Simulation summary

Compound; Space group; System; Method; Result
orthorhombic Pd4Sr3Ba3; No. 38; -; r²SCAN; formation energy from the elements -0.48 eV per atom
tetragonal GaAuY2; No. 123; -; r²SCAN; volume 23.0 Å3/atom
trigonal Cs3Sb2Br3Cl6; No. 164; -; r2SCAN+rVV10; ΔE(VB1–VB2) 1.44 eV
CaNiTi2O6; C2/c; -; r2SCAN+U shifted to the HSE06 gap; "static refractive index n(0) 2.04; optical dielectric constant 4.17; optical constant n at 589 nm 2.09; Δn(λ → ∞) 0.093; birefringence value (Δn) at λ = 589 nm 0.103; constringence 28"
orthorhombic Ga2Hg2IBr; No. 26; -; r2SCAN+rVV10; "dNN(Hg–Ga) 2.79 Å; dNN(Ga–Br) 2.88 Å; dNN(Ga–I) 3.09 Å"
hexagonal AuYGe; No. 189; -; r²SCAN; "CIE L* 76; a* value 2; CIELAB yellow-blue coordinate b* -4; C* 5"
monoclinic Np2SrS5; No. 14; 237Np nuclear gamma resonance (NGR) spectrum; r²SCAN; ⟨δ⟩ relative to NpAl2 0.00 mm/s
trigonal Mg2SrRb3F9; No. 164; -; r²SCAN; "n(Rb 4p) per atom summed over filled states 6.0; occupied Rb 4p band center relative to the valence band maximum -6.90 eV; n(F 2p) per atom summed over filled states 5.8; occupied F 2p band center relative to the valence band maximum -0.92 eV"
tetragonal AgPt2Y5; No. 140; -; r²SCAN; "volume magnetization μ0M 0.039 T; spin polarization at the Fermi level -2 %"
TlBiCl4; C2/c; -; r2SCAN+rVV10; "E_hull 64 meV per atom; atomisation energy per atom 2.89 eV per atom; density 4.73 g/cc; SOC-corrected formation energy -1.094 eV per atom"
tetragonal Rh2HfSc; No. 123; -; r²SCAN; "average atomic basin volume of scandium from Bader analysis 10.1 Å³; average atomic basin volume of hafnium from Bader analysis 13.4 Å³; average atomic basin volume of rhodium from Bader analysis 22.1 Å³"
Ac6MnSi2S14; P3; -; HSE06; "calculated Eg (direct) 2.76 eV; calculated Eg (with SOC) 2.72 eV"
trigonal Cm2O3; No. 164; -; r²SCAN; Cm–O nearest-neighbor distance 2.29 Å
tetragonal Ru2MgAs2; No. 139; -; r²SCAN; volume 17.0 Å3/atom
tetragonal Ga2PdRuLi4; No. 115; -; r²SCAN; "spectral width of the hyperbolic regime 0.00 eV; mean interband ε″ (800–2500 nm) 43"
orthorhombic Mn5P; No. 65; -; r²SCAN; "minimum Mn–Mn interatomic distance 2.60 Å; dNN(Mn–P) 2.60 Å"
tetragonal CaGeAs; No. 129; -; r²SCAN; occupied As 4p band centre relative to EF -2.28 eV
hexagonal GaCo3Ge2; No. 191; -; r²SCAN; "partial DOS of Co 3d states at EF per eV and Co atom 0.49; partial DOS of Ga 4s states at EF per eV and Ga atom 0.029; partial DOS of Ga 4p states at EF per eV and Ga atom 0.050; partial DOS of Ge 4s states at EF per eV and Ge atom 0.013; partial DOS of Ge 4p states at EF per eV and Ge atom 0.20"
MnW(PO4)2; P21/m; -; r2SCAN+U; spacing between the uppermost valence band and the next one of like spin 0.05 eV
La2Ni2Al3; C2/m; -; r²SCAN; "elastic constant C11 118 GPa; elastic constant C12 61.4 GPa; elastic constant C13 54.7 GPa; elastic constant C22 145 GPa; elastic constant C23 57.9 GPa; elastic constant C33 135 GPa"
orthorhombic Au2PdLa5; No. 55; -; r²SCAN; "n(Au 5d) per atom summed over filled states 9.5; occupied Au 5d band centre relative to EF -4.93 eV"
monoclinic C4H4BrCuO4PS; No. 14; -; r2SCAN+rVV10; "largest magnetic moment from the spin density integrated over an atomic sphere 0.70 μB; energy by which the best altermagnetic configuration is favored over the best non-altermagnetic one -0.5 meV per magnetic atom"
cubic cerium monosulfide; No. 225; -; r²SCAN; magnetization M 0.00 μB/atom
PbAcAgS3; P21/m; -; r2SCAN+rVV10; "E_hull 66 meV per atom; atomisation energy per atom 4.51 eV per atom; density 6.81 g/cc; SOC-corrected formation energy -1.236 eV per atom"